First-principles data

antifluorite diberyllium boride (Fm-3m, no. 225) was studied in DFT (PBEsol), where its polycrystalline shear modulus G equals 114 GPa, its effective isotropic Young modulus Y equals 273 GPa, its isotropic Poisson ratio ν equals 0.195, its elastic stiffness coefficient c11 equals 266 GPa, its elastic stiffness coefficient c12 equals 90.9 GPa and its elastic stiffness coefficient c13 equals 90.9 GPa. Measurements on it find a shear modulus of 123 GPa (ceramic, ultrasonic velocity).

rhombohedral dicalcium nitride (Ca2N) (R-3m, no. 166) was studied in vdW-DF2, where its polycrystalline shear modulus G equals 15.0 GPa, its effective isotropic Young modulus Y equals 39.3 GPa, its isotropic Poisson ratio ν equals 0.309, its elastic stiffness coefficient c11 equals 99.3 GPa, its elastic stiffness coefficient c12 equals 27.5 GPa and its elastic stiffness coefficient c13 equals 6.1 GPa.